Computed values

monoclinic Rb$_2$K$_3$LiI$_6$ (C2/m) by r2SCAN+rVV10 => magnitude of C$_Q$(Li) 0.024 MHz, highest nuclear quadrupole resonance frequency of lithium 0.012 MHz
orthorhombic CrNi$_5$Rh$_6$ (Cmmm) by r²SCAN => bulk resistivity times mean free path along the axis where the product is largest 7.71 ×10⁻¹⁶ Ω m², charge-current spin polarization P$_j$ -13 %
BiIn2TeO8 (Cmmm) by r²SCAN => formation energy -1.4 eV/atom
Li3Ni(BO3)2 (P-1) by r2SCAN+U => nearest-neighbour B–O distance 1.34 angstrom, nearest-neighbour Ni–O distance 1.82 angstrom, nearest-neighbour Li–O distance 1.89 angstrom
tetragonal CaY$_2$MgO (P4/mmm) by r²SCAN => magnitude of C$_Q$(O) 0.132 MHz, highest nuclear quadrupole resonance frequency of oxygen 0.040 MHz
orthorhombic YPtAl$_3$ (Pnma) by r²SCAN => mean Bader basin volume V$_{Bader}$ of Y 17.1 Å3, mean Bader basin volume V$_{Bader}$ of Pt 37.4 Å3, mean Bader basin volume V$_{Bader}$ of Al 13.3 Å3
KScO2 (R-3m) by r²SCAN => valence-band separation E$_{v1}$ − E$_{v2}$ 0.00 eV
tetragonal Ba$_7$BiSb$_2$O$_2$ (I4/mmm) by r2SCAN+rVV10 => formation energy -1.8 eV/atom
monoclinic ScCr$_2$Te$_4$ (C2/m) by r2SCAN+rVV10 => formation energy -0.8 eV/atom
trigonal AgNi$_2$Te$_3$ (P$\bar{3}$m1) by r²SCAN => calculated E$_g$ (with SOC) 0.00 eV
Eu2TeF2 (I4/mmm) by r²SCAN => principal EFG component V$_{zz}$ at the F site 0.51 ×10²¹ V/m², asymmetry parameter of the electric field gradient at F 0.00
WPd12Ga3 (P4/mmm) by r²SCAN => formation energy -0.4 eV/atom
triclinic C$_{16}$H$_{26}$O$_2$S$_2$ (P$\bar{1}$) by r2SCAN+rVV10 => formation energy -0.2 eV/atom
monoclinic Rb$_3$NdHo$_2$Te$_6$ (C2/m) by r2SCAN+rVV10 shifted to the HSE06 gap => refractive index along c* at a wavelength of 589 nm 2.57, RI at 589 nm (along b) 2.86, index of refraction along a at a wavelength of 589 nm 2.86
monoclinic Y$_2$Pt$_6$Ga (C2/m) by r²SCAN => G 54.6 GPa, E 148 GPa, Poisson's coefficient ν 0.35, volumetric mass density 14.5 g/cm3, bulk modulus 168 GPa, elastic anisotropy (universal index) 0.98
Sc4RuAl3 (P4/mmm) by r²SCAN => average partial charge on scandium by Bader partitioning 1.37 e, average partial charge on ruthenium by Bader partitioning -1.88 e, average partial charge on aluminum by Bader partitioning -1.20 e
hexagonal NbPtZn (P6$_3$/mmc) by r²SCAN => cell volume per atom 15 Å³/atom
trigonal PtAg$_2$ (P$\bar{3}$m1) by r²SCAN => bulk modulus B 154 GPa
monoclinic Cs$_3$Rb$_2$Br$_5$ (C2/m) by r2SCAN+rVV10 => electron effective mass for density of states calculations 0.38 m_0, conduction band effective density of states N$_c$ at room temperature 5.9e+18 cm^-3, energy separation between the two lowest conduction bands 1.05 eV, valence-band hole effective mass 4.7 m_0, hole DOS effective mass 9.6 m_0, effective density of states in the valence band at room temperature 7.4e+20 cm^-3
triclinic Rb$_4$CuPu$_3$O$_{12}$ (P1) by r2SCAN+U => formation energy -2.3 eV/atom
rhombohedral Rb$_3$La$_3$PuO$_8$ (R$\bar{3}$m) by r2SCAN+U => mean Bader basin volume V$_{Bader}$ of Rb 26.3 Å3, mean Bader basin volume V$_{Bader}$ of La 20.0 Å3, mean Bader basin volume V$_{Bader}$ of Pu 16.8 Å3, mean Bader basin volume V$_{Bader}$ of O 17.6 Å3
hexagonal Rb$_2$K$_3$CuAs$_2$ (P6$_3$/mmc) by r2SCAN+rVV10 => ab-plane effective electron mass 0.31 m_0, c-axis electron effective mass 0.19 m_0
orthorhombic Y$_2$ScNiCu$_2$Al$_3$ (Amm2) by r²SCAN => N_4d(E$_F$) of Y in states/(eV·Y atom) 1.03, N_3d(E$_F$) of Sc in states/(eV·Sc atom) 1.16, N_3d(E$_F$) of Ni in states/(eV·Ni atom) 0.43, N_3d(E$_F$) of Cu in states/(eV·Cu atom) 0.11, N_3p(E$_F$) of Al in states/(eV·Al atom) 0.67
monoclinic C$_{18}$H$_{16}$N$_4$Pt (C2/c) by r2SCAN+rVV10 shifted to the HSE06 gap => refractive index n at 25° from [100] (λ = 589 nm) 1.75, RI at 589 nm (along b) 2.06, refractive index at 589 nm at 42° to the c axis 2.14
Ba6RhSb2 (P-62m) by r2SCAN+rVV10 => Fermi-level DOS including spin-orbit effects 0.80 per eV per atom
Li3Mg2IrO6 (C2/m) by r²SCAN => modulus of the Ir atomic spin moment with SO coupling 0.75 μ_B, modulus of the O atomic spin moment with SO coupling 0.10 μ_B
orthorhombic MgCuGa (Imma) by r²SCAN => bulk resistivity times mean free path along the axis where the product is largest 15.9 ×10⁻¹⁶ Ω m²
Cs2MgZnAs2 (Ibam) by r2SCAN+rVV10 => hole effective mass along c 0.43 m_0, a-axis hole effective mass 0.48 m_0, m*$_h$,b 9.5 m_0
LaYCu2Ga2 (P-3m1) by r²SCAN => number of electrons in occupied 5d states per La atom 2.0, normalized first moment of the occupied La 5d projected density of states about E$_F$ -1.92 eV, number of electrons in occupied 4f states per La atom 0.1, normalized first moment of the occupied La 4f projected density of states about E$_F$ -1.22 eV, number of electrons in occupied 4d states per Y atom 2.2, normalized first moment of the occupied Y 4d projected density of states about E$_F$ -2.34 eV
monoclinic LiMnTiO$_4$ (C2/c) by r2SCAN+U => energy offset ΔE to the next same-spin valence band 1.30 eV
tetragonal Ba$_8$Bi$_4$O$_3$ (I4/mmm) by r2SCAN+rVV10 => mean Bader basin volume V$_{Bader}$ of Ba 29.2 Å3, mean Bader basin volume V$_{Bader}$ of Bi 60.0 Å3, mean Bader basin volume V$_{Bader}$ of O 17.1 Å3
orthorhombic Ag$_2$Au$_6$Ge (Cmmm) by r²SCAN => nearest-neighbour Au–Ge distance 2.69 angstrom, first-neighbor distance r(Au–Au) 2.74 angstrom, first-neighbor distance r(Ag–Ag) 2.84 angstrom